Within r²SCAN, cubic MoMn<sub>3</sub>N (space group Pm-3m) is found to have a cell volume per atom of 12.1 Å3/atom.

Within r2SCAN+rVV10, tetragonal Ga<sub>2</sub>TeS<sub>2</sub> (space group I4<sub>1</sub>md) is found to have a cell volume per atom of 25.4 Å3/atom.

Within r²SCAN, Ca2PtZn4Ga3 (space group P-4m2) is found to have a cell volume per atom of 18.7 Å3/atom.

Within r²SCAN, orthorhombic Sc<sub>2</sub>NiSi (space group Amm2) is found to have a cell volume per atom of 17.4 Å3/atom.

monoclinic Ba<sub>2</sub>PtAg (space group P2<sub>1</sub>/m) was studied in r²SCAN, where its cell volume per atom equals 32.4 Å3/atom.

tetragonal Ca<sub>2</sub>RhSn<sub>8</sub> (space group P4/mmm) was studied in r²SCAN, where its cell volume per atom equals 25.1 Å3/atom.

Within r²SCAN, orthorhombic Y<sub>2</sub>CoRh (space group Amm2) is found to have a cell volume per atom of 21.2 Å3/atom.

Within r²SCAN, tetragonal Nb<sub>3</sub>Ru<sub>4</sub>Cu (space group I4/mmm) is found to have a cell volume per atom of 15.0 Å3/atom.

Cu2PtO4 (space group C2/m) was studied in r2SCAN+U, where its cell volume per atom equals 11.1 Å3/atom.

monoclinic RbGdTe<sub>2</sub>O<sub>8</sub> (space group C2/c) was studied in r²SCAN, where its cell volume per atom equals 13.6 Å3/atom.

LaPd2SnBi (space group P4/nmm) was studied in r²SCAN, where its cell volume per atom equals 23.6 Å3/atom.

Within r²SCAN, tetragonal Pt<sub>2</sub>CuGa (space group I4/mmm) is found to have a cell volume per atom of 13.9 Å3/atom.